First-principles data

Within PBE0-D3(BJ), the gas-phase reaction SiCl3(OSiH3) → SiCl3 + OSiH3 (remark: not checked against measurements) is found to have an enthalpy of bond dissociation at 298 K of 532.0 kJ/mol and a reaction entropy ΔS_r (298 K, 1 bar) of 167 J/(mol K).

the gas-phase reaction InH2(OMe) → InH2 + OMe was studied in r2SCAN-D4//PBE0-D3(BJ) (remark: not checked against measurements), where its enthalpy of bond dissociation at 298 K equals 304.8 kJ/mol.

the gas-phase reaction PdMe2(cod) → PdMe2 + cod (cod: 1,5-cyclooctadiene) was studied in PBE0-D3(BJ) (remark: not checked against measurements), where its enthalpy of bond dissociation at 298 K equals 161.3 kJ/mol and its reaction entropy ΔS_r (298 K, 1 bar) equals 203 J/(mol K).

Within CCSD(T)//PBE0-D3(BJ), the gas-phase reaction Ge(NEtMe)2 → Ge(NEtMe) + NEtMe (remark: not checked against measurements) is found to have an enthalpy of bond dissociation at 298 K of 289.1 kJ/mol.

Within r2SCAN-D4//PBE0-D3(BJ), the gas-phase reaction WCl5(NHMe2) → WCl5 + HNMe2 (remark: this method missed its lab check; spin-orbit coupling is treated only roughly) is found to have an enthalpy of bond dissociation at 298 K of 121.1 kJ/mol.

the gas-phase reaction ZrCl3(iPr-amd) → ZrCl3 + iPr-amd (iPr-amd: N,N'-diisopropylacetamidinato) was studied in ωB97M(2)//PBE0-D3(BJ) (remark: not checked against measurements), where its enthalpy of bond dissociation at 298 K equals 472.8 kJ/mol.

Within ωB97M(2)//PBE0-D3(BJ), the gas-phase reaction S(OH) → S + OH (remark: not checked against measurements) is found to have an enthalpy of bond dissociation at 298 K of 321.5 kJ/mol.

Within ωB97M(2)//PBE0-D3(BJ), the gas-phase reaction Ni(CO)3(N2) → Ni(CO)3 + N2 (remark: this method missed its lab check) is found to have an enthalpy of bond dissociation at 298 K of 71.3 kJ/mol.

the gas-phase reaction P(NEtMe)3 → P(NEtMe)2 + NEtMe was studied in ωB97M-V//PBE0-D3(BJ) (remark: not checked against measurements), where its enthalpy of bond dissociation at 298 K equals 289.3 kJ/mol, its G(products) − G(reactants) at 298 K and 1 bar equals 224 kJ/mol, its G(products) − G(reactants) at 500 K and 1 bar equals 179 kJ/mol and its G(products) − G(reactants) at 700 K and 1 bar equals 135 kJ/mol.

Within ωB97M(2)//PBE0-D3(BJ), the gas-phase reaction TaF(OH)4 → TaF(OH)3 + OH (remark: not checked against measurements) is found to have an enthalpy of bond dissociation at 298 K of 487.4 kJ/mol.

Within r2SCAN-D4//PBE0-D3(BJ), the gas-phase reaction Mg(NHtBu)2 → Mg(NHtBu) + NHtBu (remark: not checked against measurements) is found to have an enthalpy of bond dissociation at 298 K of 299.3 kJ/mol.

the gas-phase reaction CoCp(CO)(NCMe) → CoCp(CO) + MeCN (NCMe: acetonitrile) was studied in r2SCAN-D4//PBE0-D3(BJ) (remark: this method missed its lab check; a ground state's spin is unsure), where its enthalpy of bond dissociation at 298 K equals 87.9 kJ/mol.

Within CCSD(T)//PBE0-D3(BJ), the gas-phase reaction PMe2(OSiMe3) → PMe2 + OSiMe3 (remark: not checked against measurements) is found to have an enthalpy of bond dissociation at 298 K of 421.3 kJ/mol.

Within ωB97M(2)//PBE0-D3(BJ), the gas-phase reaction Ti(NCO)(OMe)3 → Ti(OMe)3 + NCO (remark: not checked against measurements) is found to have an enthalpy of bond dissociation at 298 K of 431.0 kJ/mol.

the gas-phase reaction YCp2Br → YCp2 + Br was studied in PBE0-D3(BJ) (remark: not checked against measurements), where its enthalpy of bond dissociation at 298 K equals 469.6 kJ/mol and its reaction entropy ΔS_r (298 K, 1 bar) equals 152 J/(mol K).

Within ωB97M-V//PBE0-D3(BJ), the gas-phase reaction Ti(NMe2)(OH)3 → Ti(OH)3 + NMe2 (remark: not checked against measurements; unsure, as CCSD(T) disagrees) is found to have an enthalpy of bond dissociation at 298 K of 277.7 kJ/mol, a G(products) − G(reactants) at 298 K and 1 bar of 225 kJ/mol, a G(products) − G(reactants) at 500 K and 1 bar of 188 kJ/mol and a G(products) − G(reactants) at 700 K and 1 bar of 152 kJ/mol.

Within ωB97M(2)//PBE0-D3(BJ), the gas-phase reaction Ru(C6H6)(cod) → Ru(C6H6) + cod (cod: 1,5-cyclooctadiene) (remark: not checked against measurements) is found to have an enthalpy of bond dissociation at 298 K of 407.2 kJ/mol.

Within ωB97M(2)//PBE0-D3(BJ), the gas-phase reaction BMe2(NHMe) → BMe2 + NHMe (remark: not checked against measurements) is found to have an enthalpy of bond dissociation at 298 K of 551.8 kJ/mol.

the gas-phase reaction SiF3Br → SiF3 + Br was studied in PBE0-D3(BJ), where its enthalpy of bond dissociation at 298 K equals 403.4 kJ/mol and its reaction entropy ΔS_r (298 K, 1 bar) equals 138 J/(mol K).

the gas-phase reaction SnH2(OH2) → SnH2 + H2O was studied in r2SCAN-D4//PBE0-D3(BJ) (remark: not checked against measurements), where its enthalpy of bond dissociation at 298 K equals 56.8 kJ/mol.

Within PBE0-D3(BJ), the gas-phase reaction In(dmp) → In + dmp (dmp: 3-dimethylaminopropyl) (remark: not checked against measurements; spin-orbit coupling is treated only roughly) is found to have an enthalpy of bond dissociation at 298 K of 231.9 kJ/mol and a reaction entropy ΔS_r (298 K, 1 bar) of 143 J/(mol K).

the gas-phase reaction Hf(MeCp)Et3 → Hf(MeCp)Et2 + Et was studied in CCSD(T)//PBE0-D3(BJ) (remark: not checked against measurements), where its enthalpy of bond dissociation at 298 K equals 305.1 kJ/mol.

the gas-phase reaction InMe2Cl → InMe2 + Cl was studied in ωB97M-V//PBE0-D3(BJ) (remark: not checked against measurements), where its enthalpy of bond dissociation at 298 K equals 425.4 kJ/mol, its G(products) − G(reactants) at 298 K and 1 bar equals 385 kJ/mol, its G(products) − G(reactants) at 500 K and 1 bar equals 357 kJ/mol and its G(products) − G(reactants) at 700 K and 1 bar equals 329 kJ/mol.

the gas-phase reaction Mo(thd)3 → Mo(thd)2 + thd (thd: 2,2,6,6-tetramethyl-3,5-heptanedionato) was studied in ωB97M-V//PBE0-D3(BJ) (remark: not checked against measurements), where its enthalpy of bond dissociation at 298 K equals 429.1 kJ/mol, its G(products) − G(reactants) at 298 K and 1 bar equals 359 kJ/mol, its G(products) − G(reactants) at 500 K and 1 bar equals 311 kJ/mol and its G(products) − G(reactants) at 700 K and 1 bar equals 262 kJ/mol.

the gas-phase reaction GeMe2(OH)2 → GeMe(OH)2 + Me was studied in PBE0-D3(BJ), where its enthalpy of bond dissociation at 298 K equals 326.2 kJ/mol and its reaction entropy ΔS_r (298 K, 1 bar) equals 168 J/(mol K).

the gas-phase reaction SnH3Br → SnH2Br + H was studied in ωB97M(2)//PBE0-D3(BJ), where its enthalpy of bond dissociation at 298 K equals 311.7 kJ/mol.

the gas-phase reaction SiF3(NEt2) → SiF2(NEt2) + F was studied in ωB97M-V//PBE0-D3(BJ), where its enthalpy of bond dissociation at 298 K equals 680.4 kJ/mol, its G(products) − G(reactants) at 298 K and 1 bar equals 637 kJ/mol, its G(products) − G(reactants) at 500 K and 1 bar equals 607 kJ/mol and its G(products) − G(reactants) at 700 K and 1 bar equals 577 kJ/mol.

Within CCSD(T)//PBE0-D3(BJ), the gas-phase reaction Ga(thd) → Ga + thd (thd: 2,2,6,6-tetramethyl-3,5-heptanedionato) (remark: not checked against measurements) is found to have an enthalpy of bond dissociation at 298 K of 426.9 kJ/mol.

the gas-phase reaction BiCl2(SH) → BiCl2 + SH was studied in ωB97M(2)//PBE0-D3(BJ) (remark: not checked against measurements), where its enthalpy of bond dissociation at 298 K equals 225.3 kJ/mol.

Within PBE0-D3(BJ), the gas-phase reaction AlMe2(NSi2H6) → AlMe2 + NSi2H6 (NSi2H6: disilylamido) (remark: not checked against measurements) is found to have an enthalpy of bond dissociation at 298 K of 462.6 kJ/mol and a reaction entropy ΔS_r (298 K, 1 bar) of 187 J/(mol K).

the gas-phase reaction Hf(OMe)3(OtBu) → Hf(OMe)3 + OtBu was studied in ωB97M-V//PBE0-D3(BJ) (remark: not checked against measurements), where its enthalpy of bond dissociation at 298 K equals 496.0 kJ/mol, its G(products) − G(reactants) at 298 K and 1 bar equals 433 kJ/mol, its G(products) − G(reactants) at 500 K and 1 bar equals 385 kJ/mol and its G(products) − G(reactants) at 700 K and 1 bar equals 338 kJ/mol.

Within ωB97M(2)//PBE0-D3(BJ), the gas-phase reaction BPh3 → BPh2 + Ph (remark: not checked against measurements) is found to have an enthalpy of bond dissociation at 298 K of 500.0 kJ/mol.